the (11-20) ScTlGeBr6 surface in P312 (film 14.0 angstroms in thickness) was studied in LDA (remark: doubtful: it includes the strain energy of another functional's geometry), where its surface energy equals 0.2 J/m².
Within HSE, the (11-20) Sc4PtAu2Zn surface in R-3m (film 7.0 angstroms in thickness) (remark: doubtful: it includes the strain energy of another functional's geometry) is found to have a surface energy of 1.3 J/m².
Within PET-OMat-S (machine-learned potential), the (100) ScZrTe surface in P4/nmm (film 12.2 angstroms in thickness) is found to have a surface energy of 1.0 J/m².
the (110) Y2PtAg surface in P4/mmm (film 5.0 angstroms in thickness) was studied in SCAN+rVV10 (remark: doubtful: it includes the strain energy of another functional's geometry), where its surface energy equals 1.2 J/m².
the (10-10) Ti2TaC2N surface in P-3m1 (film 10.6 angstroms in thickness) was studied in N12 (remark: doubtful: it includes the strain energy of another functional's geometry), where its surface energy equals 3.6 J/m².
the (10-10) CaC6 surface in R-3m (film 5.0 angstroms in thickness) was studied in r²SCAN, where its surface energy equals 2.6 J/m².
the (110) HfPd2Ag surface in P4/mmm (film 12.0 angstroms in thickness) was studied in GGA-PBEsol, where its surface energy equals 1.5 J/m².
the (110) TaRh2Al surface in P4/mmm (film 10.2 angstroms in thickness) was studied in LDA (remark: doubtful: it includes the strain energy of another functional's geometry), where its surface energy equals 2.7 J/m².
Within PET-MAD-S 1.6+D3(BJ) (machine-learned potential), the (100) surface of Cd4ZnSeTe4 in I-4m2 (4.5 Å film) is found to have a surface energy of 0.4 J/m².
the (110) Mn2FeGe surface in F-43m (film 6.0 angstroms in thickness) was studied in GGA-PBEsol (remark: doubtful), where its surface energy equals 2.6 J/m².
Within r2SCAN+D3(BJ), the (10-10) surface of ZrTa2 in P63/mmc (4.8 Å film) is found to have a surface energy of 2.4 J/m².
The (110) surface of MnFe3PtNi3 in P4mm (3.7 Å film) was studied in HSE (remark: doubtful: it includes the strain energy of another functional's geometry), where its surface energy equals 1.9 J/m².
The (11-20) surface of LiBaInCl6 in P312 (9.9 Å film) was studied in GGA-PBEsol, where its surface energy equals 0.3 J/m².
the (100) Ti4VIr3 surface in I4/mmm (film 4.3 angstroms in thickness) was studied in PET-OMat-S (machine-learned potential), where its surface energy equals 2.0 J/m².
Within HSE, the (110) HgZn2S3 surface in Cmc2_1 (film 7.6 angstroms in thickness) is found to have a surface energy of 0.3 J/m².
Within optB88-vdW, the (001) surface of Ba9Ga4 in I4/m (8.4 Å film) (remark: doubtful: it includes the strain energy of another functional's geometry) is found to have a surface energy of 0.5 J/m².